Si(110), with one H on each top Si atom, reaction Si-H* + SiMe3(NMe2) → Si-NMe2* + SiHMe3 (SiMe3(NMe2) = (dimethylamino)trimethylsilane), 1.25 nm² cell, gas at 10 Pa
functional: transition-state theory on ωB97M-V//r2SCAN+rVV10
remark: r2SCAN+rVV10 missed its lab check on sticking probabilities; with estimated vibrations
log10 of the net rate per site in s⁻¹, ignoring competing reactions (150 °C): -26.7
log10 of the net rate per site in s⁻¹, ignoring competing reactions (250 °C): -22.1
log10 of the net rate per site in s⁻¹, ignoring competing reactions (350 °C): -19.0
log10 of the net rate per site in s⁻¹, ignoring competing reactions (450 °C): -16.7

HfSiO4 in I41/amd, B on O's site
functional: G0W0 from r2SCAN + r2SCAN relaxation energies
remark: the host's gap may be too narrow; not converged with the cell's size; not checked against measurements
transition level above valence band (+3/+2): 4.18 eV
transition level above valence band (+2/+1): 4.22 eV
transition level above valence band (-2/-3): 6.15 eV

isolated Ar⁰–Ar⁰ atom pair, state: lowest found, energy reference: free atoms
functional: scalar-relativistic r2SCAN
remark: this method missed its lab check on noble gases' repulsion below 80 eV
interaction energy (0.45 Å apart): 1032.3 eV
interaction energy (0.5 Å apart): 782.1 eV
interaction energy (0.6 Å apart): 483.2 eV
interaction energy (0.7 Å apart): 321.7 eV
interaction energy (0.8 Å apart): 215.8 eV
interaction energy (0.9 Å apart): 142.8 eV

unsupported (001) nanosheet comprising 6 cationic layers of t-ZrO2 (P42/nmc), indices in the a, b, c = 3.6, 3.6, 5.2 Å setting, adsorbate-free
functional: r2SCAN+rVV10
remark: not checked against measurements
surface energy (mean of both faces): 1.65 J/m²
energy relative to the bulk monoclinic (P21/c) phase: 504.2 meV per cation
energy of the crystal that it was cut from relative to the bulk monoclinic (P21/c) phase: 60.9 meV per cation
magnitude of the difference between its faces' vacuum levels: 0.00 eV

clean (100)-oriented TiN surface, reaction [C4H9S]* + Mo(MeCp)(CO)2(NO) → [C4H9S]Mo(MeCp)(CO)(NO)* + CO (Mo(MeCp)(CO)2(NO) = dicarbonyl(methylcyclopentadienyl)(nitrosyl)molybdenum) at a full inhibitor layer of butanethiol (bound by BuSH → C4H9S* + ½ H2; 5.6 per nm²), 10 Pa gas pressure, 1.78 nm² cell
functional: transition-state theory on optB88-vdW//r2SCAN+rVV10
remark: not checked against measurements; from a constrained structure, not a true saddle; the final products' energy is unknown; the reference layer relaxed to a lower form; with estimated vibrations
log10 of the net rate per site in s⁻¹, ignoring competing reactions (150 °C): -49.4
log10 of the net rate per site in s⁻¹, ignoring competing reactions (250 °C): -40.6
log10 of the net rate per site in s⁻¹, ignoring competing reactions (350 °C): -34.6

O2 molecule at an interstitial site in amorphous InGaZnO with an In:Ga:Zn ratio of 1:3:6, averaged over sites bordering voids
functional: HISS
remark: a learned potential made the glass; not checked against measurements, and a related check on crystals missed
transition level below conduction band (0/-2): 1.16 eV
transition level below conduction band (0/-1): 1.17 eV
transition level below conduction band (-1/-2): 1.14 eV

H2S on clean hexagonal La2O3(0001), not dissociated, surface concentration 0.83E14 cm-2
functional: RPA@PBEsol//r2SCAN+rVV10
remark: not checked against measurements; at best metastable, as a reacted form is lower in r2SCAN+rVV10
adsorption energy (negative if bound): -0.30 eV

gas-phase reaction RuOF → RuO + F
functional: CCSD(T)//PBE0-D3(BJ)
remark: not checked against measurements; the program warned about an electronic state; a ground state's spin is unsure; a large T1 diagnostic; spin-orbit coupling is treated only roughly
reaction enthalpy at 298 K: 465.8 kJ/mol

single Cu adatom on a free-standing pristine 1T-SnS2 monolayer, at its final position after adsorption
functional: r2SCAN+rVV10
net spin moment: 1 μB

Cu2O(100) with 5.6 bridging OH/nm² (model of native copper oxide), reaction [C2H3O2]* + Ru(tmm)(CO)3 → [C2H3O2]Ru(tmm)(CO)2* + CO (Ru(tmm)(CO)3 = tricarbonyl(trimethylenemethane)ruthenium) at a full inhibitor layer of acetic acid (bound by AcOH + OH* → C2H3O2* + H2O; 5.6 per nm²), simulation cell cross-section 1.43 nm²
functional: r2SCAN+rVV10
remark: not checked against measurements; an unconfirmed saddle
transition-state energy (relative to the separated reactants): 1.51 eV
activation barrier (from the adsorbed state): 1.98 eV

SiI3OCH(CH3)2 adsorbed on the TiSi2 (131) facet terminated by silicon and titanium (C54 structure, a axis shortest, c axis longest)
functional: rev-vdW-DF2
remark: an adsorbate has partly split; some starts fell apart, so it may be short-lived
zero-point energy change on adsorption: -0.02 eV
net Bader charge on the adsorbate: -0.97 e
work function change on adsorption (one adsorbate per 1.11 nm²): 0.12 eV
highest harmonic wavenumber of the adsorbate: 3031 cm-1

AlN, Sb_{i} migration, path: the lowest for long-range travel within one plane, charge -1
functional: DFT-r2SCAN
remark: depends on the cell's size; not checked against measurements
migration barrier: 2.42 eV

gas-phase ion-pair formation e⁻ + HfCl2(NMe2)2 → HfCl2(NMe2)⁺ + NMe2⁻ + e⁻
functional: ωB97M-V//ωB97X-D3(BJ)
remark: not checked against measurements
thermochemical threshold energy at 0 K: 10.49 eV

wurtzite AlN with 8.33% Gd on the cation sublattice, (0001)-oriented film at -3% biaxial strain, single Al44Gd4N48 special quasirandom structure
functional: DFT-PBEsol
remark: not checked against measurements
longitudinal sound speed along c at open circuit: 9.78 km/s

gallium zinc oxide (amorphous, 2 Ga per 1 Zn), Zn atom (bonded to 4 O; 3.83 Å from the defect) at interstitial H (charge -1; as H on metal; nearest metals Zn at 1.6 Å, Zn at 1.7 Å, Zn at 2.4 Å, Zn at 2.8 Å and Ga at 3.5 Å)
functional: LAK on r2SCAN geometries
remark: such values missed their lab check; a learned potential made the glass; usually not the lowest form at this charge; includes a lasting rearrangement of the glass
quadrupole coupling C_Q of ⁶⁷Zn: 33.8 MHz

C15 Al2Ca in Fd-3m, r2SCAN structure
functional: LAK + Boltzmann transport with a constant relaxation time
remark: the same calculation in r2SCAN missed its lab check on Hall coefficients for a constant mean free path
ordinary weak-field Hall coefficient at 295 K (negative if electron-like): 1.93 ×10⁻¹⁰ m³/C

substitutional Cl on the O site in amorphous Ga-Zn-O (Ga:Zn = 1:5), O site with original O–Zn bond lengths of 1.96, 2.00, 2.02 and 2.03 Å, E_F at the CBM, referenced to ½Cl2 and ½O2
functional: DFT-HSE06
remark: a learned potential made the glass; not checked against measurements; one site in one model; the ion has left its site, so it's more like an interstitial near a neutral vacancy
formation energy (charge -1): 3.35 eV

amorphous Al2O3 with 7.2 OH/nm², reaction O-H* + Mo(PhEt)2 → O-Mo(PhEt)(PhEt·H)* (Mo(PhEt)2 = bis(ethylbenzene)molybdenum) at a full inhibitor layer of bis(dimethylamino)dimethylsilane (bound by SiMe2(NMe2)2 + H* → SiC4H12N* + C2H7N; 1.8 per nm²), less one molecule per cell,, simulation cell cross-section 1.11 nm²
functional: optB88-vdW//r2SCAN+rVV10
remark: not checked against measurements; one patch of a glass that a learned potential made; the slab has a lower form
reaction energy (from the separated reactants to the adsorbed products): -0.63 eV

4H-SiC, defect pair of N on the C site and a Si vacancy, 4H polytype, charge -3, Cs symmetry, atom: the defect's N, with 3 Si as neighbours
functional: RPBE at r2SCAN's lattice
single-atom (Einstein) wavenumber (stiffest axis, with all other atoms held): 760 cm-1

orthorhombic NiSi in Pnma, Ni vacancy
functional: DFT-r2SCAN
relaxation volume (192-site supercell): -4.2 Å³
distance from the vacant site to the nearest Si atom: 2.09 Å

bare Mo(110), reaction C6H17N2Si* + H2O → SiMe2(NMe2)2 + OH* at a full inhibitor layer of bis(dimethylamino)dimethylsilane (bound by SiMe2(NMe2)2 → SiC6H17N2* + ½ H2; 2.0 per nm²), 1.54 nm² cell, gas at 10 Pa
functional: transition-state theory on optB88-vdW//r2SCAN+rVV10
remark: r2SCAN+rVV10 missed its lab check on layers' densities and losses
log10 of the reaction probability per collision (250 °C): -6.7

V_O near the a-SiO2/a-InGaZnO4 interface, a-SiO2 side, 5.6 Å from interface 2, site with 2 Si nearest neighbors
functional: DFT-HSE06
remark: one site in one model; one charge is only metastable; not converged with the cell's size; this method missed its lab check
transition level above valence band of amorphous InGaZnO4 (+2/+1): 3.98 eV
transition level below conduction band of amorphous InGaZnO4 (+2/+1): -1.35 eV
transition level above valence band of amorphous SiO2 (+2/+1): 4.76 eV
transition level below conduction band of amorphous SiO2 (+2/+1): 2.71 eV

monoclinic InGaZnO4 in P2/m, defect pair of Hf on the In site and Hf on the In site, Ga and Zn ordered in rows, charge +2, on the In site with 6 O at 2.17 to 2.23 Å, atom: O with 2 Ga at 1.86 to 2.05 Å and 2 Zn at 2.04 Å, 5.0 Å from the defect
functional: DFT-r2SCAN
Bader charge of O (ground state): -1.30 e
change in the Bader charge of O (from the perfect crystal): 0.00 e

the gas-phase dissociative electron attachment e⁻ + nPrCHO → CH2CHO + C2H5⁻, parent molecule: butanal
functional: r2SCAN-D4//ωB97X-D3(BJ)
remark: not checked against measurements
thermochemical threshold energy at 0 K: 3.50 eV